[r2SCAN meta-GGA] Na2NiP2 (Cmcm): clamped-ion dielectric permittivity ε(∞) = 14.67
[DFT (PBEsol)] tetragonal MgF2: D_calc = 3.14 g cm⁻³; vs measured: density 3.18 g/cm³ (Irtran-1)
[DFT (PBEsol)] ScNb3H8 (Pm-3m): relative temperature coefficient of the electron-phonon resistivity, d(ln ρ)/dT, at 300 K = 0.38 % per K, weight resistivity due to phonon scattering (T = 300 K) = 164.8 μΩ cm g/cm³
[r2SCAN meta-GGA] TaW2Tc (F-43m): ΔEf = -0.17 eV atom⁻¹
[DD-r²SCANH with spin-orbit coupling] ZnGa2TiN4 (I-42m): minimum direct energy gap less the fundamental gap with the dielectric-dependent hybrid DD-r²SCANH = 0.46 eV
[vdW-DF3-opt2] Hg(NH2)Br (Pmma): ΔEf = -0.29 eV atom⁻¹
[r2SCAN meta-GGA] KCuSe (P63/mmc): CBM effective mass = 0.14 mₑ
[r2SCAN meta-GGA] scheelite-type LaAsO4: maximum eigenvalue of the hole effective-mass tensor = 7.06 mₑ, energy separation to the next band at the valence band maximum = 0.00 eV, minimum energy separation to the next conduction band for states near the CBM = 0.45 eV, minimum splitting between the top two valence bands near the VBM = 0.00 eV